DFT results

CuCdOCl [R3m]; r2SCAN; formation energy -0.91 eV per atom
Cs2NaCrBr6 [Fm-3m]; PBE; formation energy -1.38 eV per atom
Ba6Cr5Ge5O24 [I4_1/a]; r²SCAN+U; formation energy -2.43 eV per atom
Ca3MnO4 [C2/m]; r²SCAN+U; formation energy -2.94 eV per atom
CaEuAs2 [P-6m2]; r2SCAN; formation energy -1.31 eV per atom
Cr3SnC [Pm-3m]; r2SCAN; formation energy 0.06 eV per atom
brucite Mg(OH)2; rVV10; formation energy -1.86 eV per atom; vs measured: formation enthalpy = -925.5 kJ/mol (brucite, 298.15 K)
Sr3Tc2O7 [I4/mmm]; r²SCAN+rVV10; formation energy -2.60 eV per atom
Ta5Os2Al [I4/mmm]; PBE; formation energy -0.24 eV per atom
Mo3Se4 [P6_3/m]; r2SCAN; formation energy -0.47 eV per atom
MnO2 [C2/m]; r2SCAN; formation energy -1.94 eV per atom; vs measured: MnO2 (β, P42/mnm): formation enthalpy = -520 kJ/mol (298.15 K)
KBa2Cu3As3 [P-62m]; PBE; formation energy -0.61 eV per atom
TlWSbO6 [Ima2]; r2SCAN; formation energy -1.83 eV per atom
TlCr3O8 [C2/m]; r²SCAN+rVV10; formation energy -1.90 eV per atom
Ba4Ni3C18 [P-3m1]; r²SCAN+rVV10; formation energy -0.12 eV per atom
Na2Mg3Sn2 [Ibam]; r2SCAN; formation energy -0.28 eV per atom
NaPtSb [P4/nmm], no spin; r2SCAN; formation energy -0.47 eV per atom
CsMn2SbS [I4mm]; r²SCAN+rVV10; formation energy -0.83 eV per atom
Na5LiSb2 [P4/nmm]; r²SCAN+rVV10; formation energy -0.57 eV per atom
MoCl2 [C2/m]; r²SCAN+U+rVV10; formation energy -1.01 eV per atom; vs measured: MoCl2 (Cmce): formation enthalpy = -285.8 kJ/mol (298.15 K)
BaCr5Se8 [C2/m]; PBE; formation energy -0.71 eV per atom
AlSb2Te2Br5 [P-1]; r²SCAN+D4; formation energy -0.69 eV per atom
Rb2C2O4 [Cmmm]; r2SCAN; formation energy -1.66 eV per atom
CsBaF3 [R-3]; r2SCAN; formation energy -3.57 eV per atom
PbZrS2 [P6_3/mmc], spin-unpolarized; r2SCAN; formation energy -1.27 eV per atom
Ti3SbH2 [P4_2/mmc]; r2SCAN; formation energy -0.54 eV per atom
LiSrVO4 [C2/m]; r2SCAN; formation energy -2.85 eV per atom
TlBiPo2 [Fd-3m]; r²SCAN+rVV10; formation energy -0.22 eV per atom
CsLuO2 [P4/nmm]; r²SCANh; formation energy -2.84 eV per atom
BiTh3Se4Br [Pm]; HSEsol; formation energy -1.72 eV per atom
MgAlAsSe [P3m1]; HSE06; formation energy -0.90 eV per atom
BaH2B2O5 [Cm]; PBE; formation energy -2.17 eV per atom